Simulation summary

* clean (110) surface of tungsten, surface W atom (bonded to H and 10 W, and to C of the adsorbate; level with the adsorbate-free surface's top heavy atom) beside reacted GaEt3 (split into C4H10Ga (on W) and C2H5 (on W)), adsorbed at a surface density of 0.88 × 10¹⁴ per cm²: PBEsol ΔSCF on r²SCAN+rVV10 geometries (remark: its lab check passed, but had no case like this; other products may be lower) W 4f7/2 BE (vs. EF, one-point calibration to experiment) 31.27 eV, XPS chemical shift of W 4f7/2 from the substrate component -0.12 eV
* slab of orthorhombic Hf0.5Zr0.5O2 between the (001) faces of two tungsten electrodes, with a further 6.0 O atoms per square nanometre, W atom (bonded to 1 O at 2.09 Å and 10 W at 2.73 to 3.23 Å; bonded to the added O; 3.1 Å into the electrode from the electrode's outer plane that the polarization points towards) at interstitial O (3.0 Å into the electrode from the electrode's outer plane that the polarization points towards) in a stack: PBEsol ΔSCF on r²SCAN geometries (remark: atoms' shifts narrowly missed their lab check; one small model of the interface; the stack has a lower, rebuilt form) W 4f7/2 BE (vs. EF, calibrated to one measured line) 31.34 eV, W 4f XPS peak shift on the binding-energy scale, measured from the mean position inside the defect-free electrode 0.29 eV, ΔE_init(W 4f) relative to the mean binding energy inside the electrode of the defect-free cell 0.38 eV, W 4f CLS, final-state part (ref. electrode interior mean, no defect) -0.09 eV